DFT results

## HfZrSi2O8 (I-4m2, no. 119), neutral Si vacancy defect (Vac_Si) (site 2 of 2), vs. pure elements, 36 atoms/cell
PBEsol results
remark: doubtful: it includes the strain energy of another functional's geometry
E_f: 15.29 eV

## WMoSeTe3 (P3m1, no. 156), neutral W vacancy defect (Vac_W), vs. pure elements, 24 atoms/cell
SCAN results
remark: doubtful: it includes the strain energy of another functional's geometry
E_f: 2.94 eV

## KO3Br (R3m, no. 160), neutral K vacancy defect (Vac_K), vs. pure elements, 45 atoms/cell
MACE-MPA-0 (machine-learned potential) results
E_f: 3.62 eV

## Ga2NAs (P3m1, no. 156), neutral Ga vacancy defect (Vac_Ga) (3-fold site), vs. pure elements, 36 atoms/cell
r2SCAN results
E_f: 1.19 eV

## cubic Rb2Te, neutral Rb vacancy defect (Vac_Rb), tellurium-rich, 24 atoms/cell
PBE+D3(BJ) results
E_f: 1.27 eV

## Re2AlB2 (Cmmm, no. 65), neutral Al vacancy defect (Vac_Al), vs. pure elements, 25 atoms/cell
PET-MAD-S 1.6 (machine-learned potential) results
E_f: 1.12 eV

## GeSi3 (R3), neutral Ge vacancy (site 2 of 3), 24-atom cell, Si-rich
r2SCAN results
remark: doubtful: it includes the strain energy of another functional's geometry
E_f: 3.95 eV

## InAl2AsSb2 (I-4m2, no. 119), neutral In self-interstitial (In_i), vs. pure elements, 30 atoms/cell
LDA results
E_f: 2.06 eV

## In3Al3P2Sb4 (P3m1, no. 156), neutral P vacancy defect (Vac_P) (site 2 of 2), vs. pure elements, 36 atoms/cell
r2SCAN results
remark: doubtful
E_f: 2.91 eV

## GeBi3SbSe7 (P3m1, no. 156), neutral Sb self-interstitial (Sb_i), vs. pure elements, 36 atoms/cell
LDA results
remark: doubtful: it includes the strain energy of another functional's geometry
E_f: 2.09 eV

## SiO2 (C2221, no. 20), neutral F in an interstitial position (F_i), silicon-rich, 36 atoms/cell
LDA results
E_f: -0.02 eV

## HfTiO4 (P21), neutral Ti vacancy, 24-atom cell, from the pure elements
r2SCAN results
remark: doubtful: it includes the strain energy of another functional's geometry
E_f: 15.58 eV

## AuBiTe4 (P2/m), neutral Au vacancy, 24-atom cell, from the pure elements
PBEsol results
E_f: 0.72 eV

## GeSi3O8 (Cmmm), neutral O vacancy (site 2 of 3), 24-atom cell, from the pure elements
PBE results
E_f: 4.94 eV

## KInS2 (R-3m, no. 166), neutral F in an interstitial position (F_i), vs. pure elements, 28 atoms/cell
SevenNet-l3i5+D3(BJ) (machine-learned potential) results
E_f: -2.46 eV

## Bi3SbTe6 (P1, no. 1), neutral Te vacancy defect (Vac_Te) (site 2 of 6), vs. pure elements, 30 atoms/cell
PBE+D3(BJ) results
E_f: 1.92 eV

## ZrPtS2Se2 (P3m1, no. 156), neutral Se-on-S antisite defect (Se_S) (next to 3 Zr), vs. pure elements, 24 atoms/cell
r²SCAN+D3(BJ) results
E_f: 0.47 eV

## Al4P3As (Amm2), neutral Cu interstitial, 32-atom cell, from the pure elements
SevenNet-l3i5 (machine-learned potential) results
E_f: 0.87 eV

## HfTh3Pd12 (P-3m1, no. 164), neutral H in an interstitial position (H_i), vs. pure elements, 32 atoms/cell
r2SCAN results
E_f: 0.65 eV

## MoSi2C3 (P3m1, no. 156), neutral Mo vacancy defect (Vac_Mo) (site 1 of 2), vs. pure elements, 48 atoms/cell
PBEsol results
E_f: 3.20 eV

## willemite-II Si3N4 (I-43d, no. 220), neutral Si vacancy defect (Vac_Si), silicon-rich, 28 atoms/cell
rSCAN results
remark: doubtful: it includes the strain energy of another functional's geometry
E_f: 10.57 eV

## In4O3Te3 (P1, no. 1), neutral In vacancy defect (Vac_In) (site 3 of 4), vs. pure elements, 30 atoms/cell
r2SCAN results
E_f: 2.70 eV

## HfZr2TiN2 (Amm2, no. 38), neutral Hf vacancy defect (Vac_Hf), vs. pure elements, 24 atoms/cell
PW91 results
remark: doubtful: it includes the strain energy of another functional's geometry
E_f: 3.23 eV

## ordered Ta0.5Nb0.5P (Cm, no. 8), neutral P vacancy defect (Vac_P) (site 6 of 6), vs. pure elements, 36 atoms/cell
r2SCAN results
E_f: 4.44 eV

## ordered Bi2S1.5Te1.5 (P1, no. 1), neutral Te vacancy defect (Vac_Te) (next to 6 Bi), vs. pure elements, 30 atoms/cell
PET-OMat-S+D3(BJ) (machine-learned potential) results
E_f: 1.74 eV

## Pd5CdAs (P4/mmm, no. 123), neutral Cd-on-As antisite defect (Cd_As), vs. pure elements, 28 atoms/cell
PET-MAD-S 1.6 (machine-learned potential) results
E_f: 1.91 eV

## ordered Sn0.2Si0.3Ge0.5 (Cm, no. 8), neutral Si vacancy defect (Vac_Si) (site 1 of 2), vs. pure elements, 30 atoms/cell
MS2 results
remark: doubtful: it includes the strain energy of another functional's geometry
E_f: 2.58 eV

## ScAl3O6 (R3, no. 146), neutral Sc vacancy defect (Vac_Sc), vs. pure elements, 40 atoms/cell
SevenNet-0 (machine-learned potential) results
E_f: 11.92 eV

## fluorite-type CoSi2 (Fm-3m), neutral Si-on-Co antisite, 24-atom cell, Co-rich
TPSS results
remark: doubtful: it includes the strain energy of another functional's geometry
E_f: 3.06 eV

## Ga5AlAs6 (P1), neutral As-on-Ga antisite (site 3 of 5), 24-atom cell, from the pure elements
r2SCAN results
remark: doubtful: it includes the strain energy of another functional's geometry
E_f: 2.38 eV

## GeCr2SiSe6, neutral Ge-on-Cr antisite defect (Ge_Cr) in a sheet, vs. pure elements, 30 atoms/cell
PBEsol results
remark: doubtful: it includes the strain energy of another functional's geometry
E_f: 0.71 eV

## NiSi2 (I4/mcm, no. 140), neutral C in an interstitial position (C_i), +0.8% biaxial (001) strain, 24-atom supercell, Si-rich conditions
PBEsol results
E_f: 2.04 eV